Simulation summary

Task: estimate the LAK on r2SCAN geometries result for an O atom (neighbours Ga at 1.83 Å (which has 4 O), Zn at 1.93 Å (4 O), Zn at 1.98 Å (5 O); 3.64 Å from the defect) at an O vacancy holding one H (charge -1; as H on metal; the missing O was bonded to 1 In, 1 Ga and 1 Zn; nearest metals Ga at 1.4 Å, In at 1.7 Å, Zn at 2.2 Å, Zn at 3.3 Å and In at 3.5 Å) in amorphous-phase InGaZnO4 (remark: such values missed their lab check; a learned potential made the glass; metals trap two of the electrons, and in HSE06 such forms are almost never as stable as charge +1).
Answer: electric quadrupole coupling constant C_Q of the O-17 nucleus 4.25 MHz and electric field gradient asymmetry parameter 0.36